orthorhombic Ge1 Hf1 Si2 Ti1 V1 [Pmmn, no. 59] by TM => formation energy per atom -0.51 eV/atom